DFT results

| crystal | space group | case | functional | remark | result | experiment |
|---|---|---|---|---|---|---|
| AlBN2 | R3m, No. 160 | at p = 6 GPa | AM05 | - | volume 8.0 Å³ per atom | - |
| Pb2GeTe2F2 | P-4m2 | - | PBEsol+SOC | doubtful: the cell is unstable against strain in DFT | elastic constant C11 65.19 GPa; elastic constant C12 37.58 GPa; elastic constant C13 39.52 GPa; elastic constant C33 61.42 GPa; elastic constant C44 -104.1 GPa | - |
| Ag2GaSScSe3 | P1, No. 1 | - | r2SCANh | - | calculated band gap 2.53 eV | - |
| ordered SnS0.25Te0.75 | C2/m, No. 12 | in the Pb4STe3 lattice | HSE06 | - | calculated band gap 0.41 eV | - |
| KRbS5 | Cm, No. 8 | at p = 1.5 GPa | HISS | - | calculated band gap 2.92 eV | - |
| Al2O5Zr | Cmcm, No. 63 | (001) in-plane biaxial strain of -0.5% | HSE06 | - | calculated smallest direct gap 6.654 eV | - |
| MnFe2Si | Fm-3m | -0.8% biaxial strain in the (110) plane | PET-OMat-S (machine-learned potential) | - | energy relative to the unstrained cell 2.393 meV/atom; mean in-plane stress, positive in tension -4.382 GPa | - |
| 15R-silicon carbide | - | -0.8% [11-20] uniaxial strain | PBEsol | without LO-TO splitting | top optical phonon 927 cm⁻¹ | unstrained SiC (15R, R3m): highest zone-centre phonon 965 cm⁻¹ (Raman) |